Simulation summary

Within the RPA on formation and cohesion (on r2SCAN's orbitals), bismuthinite (Bi2S3) (space group Pnma) is found to have a formation energy E_f at the RPA level of -0.43 eV atom⁻¹ and a cohesive energy E_coh from ACFDT-RPA of 3.08 eV atom⁻¹. In experiments on Bi2S3 (Pnma), the formation enthalpy is -34.2 kcal/mol (bismuthinite) and the cohesive energy is 1393.7 kJ/mol (298.15 K, enthalpy of atomisation at 298 K).
orthorhombic IrRh5As3 (space group Amm2) was studied in r2SCAN, where its volume per atom equals 14.7 Å^3/atom.
Within r2SCAN+U, the (11-20) facet of trigonal MoO3 (molybdic anhydride) (space group P31c) is found to have a specific surface energy of 0.36 J m⁻².
Within HSE06+D3, BiF5 (space group Cmc21) is found to have a net magnetization of 0.00 μ_B/atom.
AuP5O13 (space group P21) was studied in r2SCAN+rVV10, where its crystal density equals 3.84 g/cm3, its ΔE vs. competing phases equals 34 meV per atom and its atomisation energy per atom equals 5.06 eV atom⁻¹.
a monoclinic SiSeS(100) slab (space group P21/c) was studied in r2SCAN+rVV10, where its valence band maximum below the vacuum level equals 6.45 eV.
trigonal ZrSe2 (zirconium(IV) selenide) (space group P-3c1) was studied in optB86b-vdW, where its enthalpy of formation equals -1.35 eV atom⁻¹.
triclinic K2Si4O9 (potassium tetrasilicate) (space group P-1) was studied in HSE06, where its computed direct gap Eg^dir equals 5.81 eV.
Within r2SCAN, CsSc8ThGe2N6 (space group Pmmn) is found to have a surface energy of the most stable facet and termination of 0.02 J m⁻².
tetragonal SnMg2SiAs4 (space group I-4) was studied in r2SCAN+rVV10, where its bulk modulus equals 61 GPa.
The (101) surface of SrY9Ga2S8 (space group P2/m) was studied in PBEsol, where its specific surface energy equals 0.88 J m⁻².
Co2PdO4 (space group P-3m1) was studied in r2SCAN, where its volume per atom equals 10.2 Å^3/atom.
Within r2SCAN, monoclinic AgScInO4H (space group P21/m) is found to have a net magnetization of 0.00 μ_B/atom.
Within the study of doping limits (r2SCAN+rVV10, against HSE06's band edges), K2SrCu2Ge2Se6 (space group C2) is found to have a p-type doping limit relative to the valence band maximum of 0.82 eV, a CBM energy minus n-type Fermi-level pinning energy of 1.00 eV and a minimum of the electron and hole doping limits of 0.82 eV.
Mn4N3 (space group Cmmm) was studied in r2SCAN, where its enthalpy of formation equals -0.56 eV atom⁻¹.
rhombohedral Rh3Mg2Lu2Te8 (space group R-3m) was studied in rev-vdW-DF2, where its volume per atom equals 25.7 Å^3/atom.